Computed values

When CaHgLa₄Se₈ in I4̄ is calculated with PBE, the energy of formation is -1.71 eV/atom.
When AgNi in R3̄m (on the lattice of NiCu) is calculated with PBE, the net moment is 0.06 μB/atom.